Calculated properties

When tetragonal BaCuNiAs₂ [I4̄m2] is calculated with DFT (PBE), the cell volume per atom is 20.7 Å³ per atom.
We ran PET-OMat-S (machine-learned potential) on monoclinic Mg₃Hg₃SeS₅ [Cm] and found that its cell volume per atom is 25.6 Å³ per atom.